Simulation summary

Ca2PdZn4Si3 (calcium palladium zinc silicide) (P-4m2) | DFT (PBEsol) (remark: doubtful: it relaxed to a cell whose proportions differ from the given one's by over 8%) | D(E) averaged from about 0.4 eV below to about 0.4 eV above E_F: 0.315 states/eV per atom
V2Mo intermetallic, thin (110)-oriented layer, about 11 Å thick, with Ge for the outermost V | HSE12s | E_vac − E_F: 4.25 eV
Al2Zn4AgCuSe8 (Cm) | HSE06 hybrid DFT | V/N: 23.4 Å³/atom
BaTiF6 (R-3m), (11-20) surface, 3.7 Å film | PET-MAD-S 1.6 (machine-learned potential) | specific surface energy: 0.33 J/m^2
PdAu2Cu4Sn5 intermetallic (P3m1) | HSE06 hybrid DFT | D(E) averaged from about 0.4 eV below to about 0.4 eV above E_F: 0.340 states/eV per atom
Na4SeS3 (P3m1) | SevenNet-0 (machine-learned potential) | S-wave velocity of the polycrystalline material: 2.069 km s⁻¹ | Debye temperature derived from elastic moduli: 239.9 K
vacancy-ordered double perovskite K2TiCl6 (Fm-3m), (111) surface, 22.5 Å film | r2SCAN meta-GGA | EA: 4.64 eV
La3CrAl3Ge2 (P-62m) | r2SCAN meta-GGA | net spin moment: 0.31 μB per atom
Sc4AsTe3 (Cmmm), antimony-on-arsenic substitution (Sb_As), 1 in 4 | optPBE-vdW | D(E) averaged from about 0.4 eV below to about 0.4 eV above E_F: 0.664 states/eV per atom
TaRu5 intermetallic (P-62m) | MACE-MPA-0 (machine-learned potential) | V/N: 14.6 Å³/atom
Ca2Ag3AuSi2S8 (P2) | DFT (PBEsol) | onset of the high-absorption region (α ≥ 10/μm): 2.394 eV | R(589 nm): 28.01 % | refractive index at a wavelength of 589 nm: 3.238 | Im(ñ) at 589 nm: 0.176 | refractive index at a wavelength of 193 nm: 2.072 | Im(ñ) at 193 nm: 1.815
Pb2MgSSe2 (P3m1) | DFT (PBEsol) | V/N: 24.8 Å³/atom
NiPdGeSi (100) (Pmn21), 6.7 Å film | r2SCAN meta-GGA | D(E) averaged from about 0.2 eV below to about 0.2 eV above E_F: 0.395 states/eV per atom
In8PAs3Sb4 (Pmm2), cadmium-on-indium substitution (Cd_In) (site 5 of 8), 12.5% Cd | r2SCAN meta-GGA | length of lattice vector a: 4.457 Å | unit-cell parameter b: 4.461 Å | relative change in mean atomic volume: -0.429 %
cesium tetrafluoroarsenite (C2) | HSE06 hybrid DFT | onset of the high-absorption region (α ≥ 10/μm): 6.531 eV | R(589 nm): 3.953 % | refractive index at a wavelength of 589 nm: 1.496 | Im(ñ) at 589 nm: 0.000 | refractive index at a wavelength of 193 nm: 1.809 | Im(ñ) at 193 nm: 0.099
La3In2Ga2 intermetallic (C2/m), (010) surface, 10.4 Å film | r2SCAN+SOC | D(E) averaged from about 0.2 eV below to about 0.2 eV above E_F: 0.846 states/eV per atom
MoPt2Cu intermetallic (P4/mmm), (110) surface, 3.9 Å film | HSE06 hybrid DFT | E_vac − E_F: 5.08 eV
Y4Ga3Au intermetallic (Cm) | r2SCAN meta-GGA | S-wave velocity of the polycrystalline material: 2.363 km s⁻¹ | Debye temperature derived from elastic moduli: 272.1 K
InB3N4 (P3m1), neutral boron-site vacancy (V_B) (site 2 of 3), 32-atom cell, from the pure elements | DFT (PBEsol) | formation energy E_f: 6.16 eV
Mg2Ag2BiSb (magnesium silver bismuth antimonide) (Imma) | r2SCAN meta-GGA | D_calc: 7.193 g/cm³ | average nearest-neighbor distance: 2.939 Å | length of lattice vector a: 6.298 Å | unit-cell parameter b: 6.323 Å | unit-cell parameter c: 13.80 Å | mean bond length at the Bi site for 9-fold coordination: 3.066 Å
Sc4Te3SeCl4 (Fmm2) | r2SCAN+D3(BJ) (remark: doubtful) | hole effective mass (harmonic mean over directions): 0.388 m_0
Sr2PdAuIn4 (Amm2), (010) surface, 11.4 Å film | HSEsol (remark: doubtful) | D(E) averaged from about 0.2 eV below to about 0.2 eV above E_F: 0.434 states/eV per atom
MgHfZrAg intermetallic (P4mm), (110) surface, 11.1 Å film | HSE06 hybrid DFT (remark: doubtful: it includes the strain energy of another functional's geometry) | specific surface energy: 1.67 J/m^2
Pt4Ni intermetallic (I4/m), (110) surface, 4.3 Å film | DFT (PBEsol) | D(E) averaged from about 0.2 eV below to about 0.2 eV above E_F: 2.004 states/eV per atom | max. atomic spin moment m_s: 0.000 μ_B
MgPb2SnSe4 (C2/m) | r2SCAN meta-GGA | minimum interatomic distance: 2.809 Å
BaAsF (001) (Cmcm), 6.5 Å film | r2SCAN meta-GGA | average nearest-neighbor distance: 2.489 Å | film thickness measured between the outermost atomic centers: 4.381 Å | minimum interatomic distance: 2.320 Å
CaAl4 (I4/mmm), Sc substituting for Ca, 1 in 9 | r2SCAN+SOC | ΔE_sub: 0.95 eV
Ta4AlSi (tantalum aluminum silicide) (I422), tungsten-on-tantalum substitution (W_Ta), 1 in 16 | BEEF-vdW | D(E) averaged from about 0.4 eV below to about 0.4 eV above E_F: 0.625 states/eV per atom
Bi2SSeI2 (Pm), two-dimensional crystal, 1 layer | r2SCAN+D3(BJ) | cleaving energy: 0.20 J/m^2
1T-HfS2 (P-3m1), Cr substituting for Hf, 1 in 9 | HSE06 hybrid DFT (remark: doubtful: the moment doesn't fit the electron count, so bands are partly filled on this k-mesh) | calculated maximum bandgap in the neighbourhood of the Fermi energy: 1.594 eV | calculated energy of the lowest unoccupied state relative to the highest occupied state: 0.000 eV | net magnetic moment of the simulation cell (spin only): 2.25 μ_B | max. atomic spin moment m_s: 3.033 μ_B [experiment: undoped HfS2 (P-3m1): band gap 2.0 eV (indirect)]
MgCu2SiSe3Te (Cm), (010) surface, 4.1 Å film | HSE06 hybrid DFT | calculated bandgap energy: 2.56 eV
CaRuCoAs2 (calcium ruthenium cobalt arsenide) (I-4m2) | MACE-MPA-0 (machine-learned potential) | V/N: 17.7 Å³/atom